Simulation summary

2H-WS$_2$ (space group No. 194), Mo-C pair ($\mathrm{Mo_{W}}$–$\mathrm{C_{S}}$), 2H polytype, at the measured lattice, charge 0, atom: Mo with 1 C at 2.02 Å and 5 S at 2.41 to 2.43 Å, part of the defect
functional: r²SCAN
Bader charge of Mo (ground state): 1.30 e

AlH$_2$Cl* → AlHCl* + H* on Al/Cu-terminated θ-CuAl$_2$(101)
functional: rev-vdW-DF2
remark: this method missed its lab check
activation barrier from the adsorbed reactant: 0.16 eV
energy of the transition state relative to the gas-phase reactant: -1.35 eV

rutile SnO$_2$ (space group No. 136), N-N pair ($\mathrm{N_{O}}$–$\mathrm{N_{O}}$), charge +1, spin 1/2, about C1 symmetry, nucleus: O with 3 Sn at 2.04 to 2.10 Å, 2.68 Å from the atom with the most spin
functional: HSE06
remark: this charge is never the stable one
isotropic ¹⁷O hyperfine coupling a: 4.92 MHz
axial ¹⁷O hyperfine coupling b (A∥ = a + 2b): -7.05 MHz
quadrupole coupling eQVzz/h of ¹⁷O: 6.47 MHz
field-gradient asymmetry η: 0.17
net spin on the atom (in its Voronoi cell): 0.036 electrons
net p spin on the atom (in its PAW sphere): 0.030 electrons

Al$_3$Nb (space group No. 139), one S atom captured by the Nb monovacancy, S next to 8 Al
functional: r²SCAN
remark: not checked against measurements
binding energy of interstitial S to the vacancy (positive if they attract, without zero-point energy): 4.19 eV
binding energy of interstitial S to the vacancy (positive if they attract, with zero-point energy): 4.22 eV

formation of RuH$_2$(SiH$_2$Cl)Cl(PF$_3$)$_3$ from RuH$_2$(PF$_3$)$_3$ and SiH$_2$Cl$_2$ by gas-phase oxidative addition
functional: transition-state theory with Eckart tunneling on PW6B95-D3(BJ)//ωB97X-D3(BJ)
remark: the same calculation in ωB97M-V missed its lab check on rates; overstated, as the saddle lies below the reactants; may be far slower at low pressure
log10 of the rate constant in cm³ molecule⁻¹ s⁻¹ (100 °C, high-pressure limit): -12.8
log10 of the rate constant in cm³ molecule⁻¹ s⁻¹ (200 °C, high-pressure limit): -13.6
log10 of the rate constant in cm³ molecule⁻¹ s⁻¹ (300 °C, high-pressure limit): -14.1
log10 of the rate constant in cm³ molecule⁻¹ s⁻¹ (400 °C, high-pressure limit): -14.4

the gas-phase ligand exchange SiHF3 + AlH3 → SiH2F2 + AlH2F
functional: ωB97X-D3(BJ)
activation entropy at 298 K and 1 bar (from separated reactants, singlet path): -143.8 J/(mol K)
zero-point contribution to the activation enthalpy (from separated reactants, singlet path): 13.4 kJ/mol

protonolysis reaction Ta(NH$_2$)$_2$F$_3$(g) + NH$_3$(g) → Ta(NH$_2$)$_3$F$_2$(g) + HF(g)
functional: r2SCAN-D4//ωB97X-D3(BJ)
remark: the same calculation in ωB97M-V missed its lab check on transition metals' reaction enthalpies
reaction enthalpy at 298 K: 98.0 kJ/mol

amorphous InGaZnO_x (In/Ga/Zn molar ratio 1/1/2), Zn atom (bonded to 4 O; 3.42 Å from the defect) at an O vacancy (charge +2; the missing O was bonded to 1 Ga and 3 Zn; nearest metals Zn at 2.2 Å, Zn at 2.3 Å, Zn at 2.3 Å, Ga at 2.7 Å and Zn at 3.2 Å)
functional: r²SCAN
remark: such values missed their lab check; a learned potential made the glass
quadrupole coupling C_Q of ⁶⁷Zn: 21.7 MHz
field-gradient asymmetry η: 0.72

amorphous In-Ga oxide (In:Ga = 2:1), Ga atom (bonded to 5 O; 3.74 Å from the defect) at an O vacancy (charge 0; the missing O was bonded to 2 In and 2 Ga; nearest metals In at 1.8 Å, Ga at 1.8 Å, In at 2.1 Å, Ga at 2.3 Å and Ga at 3.7 Å)
functional: LAK on r2SCAN geometries
remark: such values missed their lab check; a learned potential made the glass
quadrupole coupling C_Q of ⁷¹Ga: 15.6 MHz

thermal ALD of Cu on Cu(111) from [CuI]3, then O2, then H2, doses: 10 Pa for 2 s then 100 Pa for 10 s then 100 Pa for 10 s, with 5 s purges
functional: a mean-field microkinetic model on rev-vdW-DF2 (worse than guessing on published processes)
remark: this model missed its lab check; growth may be false or begin too cold, as the functionals may put it too far downhill; saturation is unsure, as dense layers rebuild the surface; the film may be impure; by-products leave only because the model's crowding weakens their binding
highest temperature of the ALD window (scanned from 50 to 400 °C): 375 °C

Au (space group No. 225), (111) cleavage through a layer of substitutional Ni on Au sites, 3.39 Ni per nm² or 1 per 4 primitive cells of the plane, neutral cell, cut between atomic planes 2.38 Å apart
functional: PBEsol on rescaled r2SCAN geometries
remark: the same calculation in r2SCAN missed its lab check; may be of another magnetic state
change in the relaxed work of separation per Ni atom (its segregation energy from the crystal to the new surface, negative if it embrittles): 0.49 eV
relative change in the relaxed work of separation (from the pure crystal's): 13.6 %

formation of RhH(CH$_2$CHCH$_2$)(CH$_3$)(CO)$_2$ from Rh(CH$_2$CHCH$_2$)(CO)$_2$ and CH$_4$ by gas-phase oxidative addition
functional: ωB97M-V//ωB97X-D3(BJ)
Eckart tunneling factor at the highest transition state (100 °C): 1.7
Eckart tunneling factor at the highest transition state (200 °C): 1.4
Eckart tunneling factor at the highest transition state (300 °C): 1.3
Eckart tunneling factor at the highest transition state (400 °C): 1.2